DFT results

With PBEsol, we obtain for Pt₂CoNi₂Al₅ (C2/m, #12) an average volume per atom of 13 Å^3/atom. Calculations on HfZrTi2O8 (Pmm2) (+3.6% uniaxial strain along [001], other dimensions held) with MACE-MPA-0+D3(BJ) (machine-learned potential) (remark: without LO-TO splitting) yield a highest phonon wavenumber at q = 0 (without LO–TO splitting) of 617 1/cm. With PBE, we obtain for Li₄TeO₅ (P1̄, #2) ((010) in-plane biaxial strain of -4.5%, no out-of-plane cell relaxation) a calculated VBM–CBM gap of 3.0 eV. Calculations on GdYTe2 (P-6m2) with SevenNet-l3i5 (machine-learned potential) yield a ΔEf of -1.4 eV atom⁻¹. With PBE+U, we obtain for cubic quadruple perovskite Mn₇PbO₁₂ a lattice parameter a of 7.556 Å. With HSE06, we obtain for Na₂YAuCl₆ (Fm3̄m, #225) a calculated lowest direct bandgap of 3.718 eV. With PBE+D3(BJ), we obtain for KNaLi₂Se₂ (P4mm, #99) ((001)-plane biaxial strain: -1%) an average volume per atom of 21 Å^3/atom. Calculations on Li₈SnO₆ (R3̄, #148) (under 9 GPa) with PBEsol yield a lattice parameter a of 5.316 Å, a unit cell dimension c of 14.89 Å, a crystallographic density Dx of 3.693 g/cm^3, an average distance from each atom to its closest neighbor of 1.869 Å and a mean Sn-site bond distance (CN = 6) of 2.069 Å. When Li8SnO6 (R-3) at ambient pressure is measured, a = 5.46, c = 15.28 Å (X-ray diffraction). With MEAM (force field), we obtain for Mn₂CoNi (Pmmm, #47) (under 8 GPa) an average volume per atom of 11 Å^3/atom. Calculations on YInN₂ (P2₁/m, #11) ((010)-plane biaxial strain: -1.5%) with HSE06@PBE yield a calculated VBM–CBM gap of 1.6 eV. With PBE, we obtain for ordered Cs₀.₂₅K₀.₇₅Cl (R3̄m, #166) (uniaxial strain ε = -2.4% along [112̄0]) a unit cell dimension c of 46.02 Å, a crystallographic density Dx of 2.336 g/cm^3, an average distance from each atom to its closest neighbor of 3.230 Å, a shortest bond length from Cl to its first coordination sphere of 3.198 Å, a maximum distance from Cl to its first-shell neighbors of 3.460 Å and an avg. transverse strain εT of 0.729 %. With PBEsol, we obtain for C15 ZrFe2 (Fd-3m) a total magnetic moment per atom of 1.0 μB/atom. Experiment gives ZrFe2 (Fd-3m) a saturation moment per atom of 1.07 μB (C15). Calculations on ordered Zr₀.₅Ti₀.₅Cl₄ (P2, #3) (same cell size and shape as HfZrCl₈) with PBE+D3(BJ) yield an average distance from each atom to its closest neighbor of 2.332 Å and a mean Ti-site bond distance (CN = 6) of 2.385 Å. With PBE, we obtain for Cu₃In₃Sb₂ (Pmm2, #25) a ΔEf of 0.1 eV atom⁻¹. Calculations on WRuIr₂O₈ (Pmmm, #47) ((001)-plane biaxial strain: -4.5%) with SevenNet-l3i5 (machine-learned potential) yield a strain energy per atom of 86.05 meV atom⁻¹ and an average in-plane normal stress (+ tensile, − compressive) of -30.61 GPa. Calculations on Li₂I₃ (R3̄c, #167) with PBEsol yield an average volume per atom of 29 Å^3/atom.